DFT results

Cs2BeSiTe2Se2 (C2) by r2SCAN meta-GGA -> ΔHf -0.94 eV/atom
Rb₅AuSe₂ (I4/mcm, tetragonal) by r2SCAN+rVV10 -> ΔHf -1.00 eV/atom
Sc₂HfN₃ (P3̄m1, trigonal) by r2SCAN meta-GGA -> ΔHf -2.12 eV/atom
LaBiGeO₆ (P312, trigonal) by r2SCAN meta-GGA -> ΔHf -2.05 eV/atom
Ba₃₉TcBi₁₆O₁₆ (I4/mmm, tetragonal) by r2SCANh -> ΔHf -1.87 eV/atom
SrNd₃Al₂O₇N (Amm2, orthorhombic) by r2SCAN meta-GGA -> ΔHf -3.23 eV/atom
Cs₄Rb₂MgV₂PoO₈ (P3̄m1, trigonal) by r2SCAN meta-GGA -> ΔHf -2.26 eV/atom
YFe₃Ge₂ (P6/mmm, hexagonal) by r2SCAN meta-GGA -> ΔHf -0.30 eV/atom
Fe₇Si₃O₁₀(OH)₈ (P1, triclinic) by r2SCAN+U+rVV10 -> ΔHf -1.80 eV/atom
Pt₃Si (C2/m, monoclinic) by r2SCAN meta-GGA -> ΔHf -0.53 eV/atom [measured: Pt3Si (phase not stated): formation enthalpy -210.9 kJ/mol]
TbMgRhIn₃ (Pmma, orthorhombic) by r2SCAN+rVV10 -> ΔHf -0.60 eV/atom
IrPd₂Sb₃ (Pnma, orthorhombic) by r2SCAN meta-GGA -> ΔHf -0.38 eV/atom
Ca₂U₃O₄Cl₁₄ (P1̄, triclinic) by r2SCAN+rVV10 -> ΔHf -2.38 eV/atom
InTa₃S₆ (R32, rhombohedral) by r2SCAN+rVV10 -> ΔHf -1.14 eV/atom
Bi₂MgO₆ (P321, trigonal) by r2SCAN meta-GGA -> ΔHf -1.34 eV/atom
Sc₇GaN₇ (P4/nmm, tetragonal) by r2SCAN meta-GGA -> ΔHf -1.97 eV/atom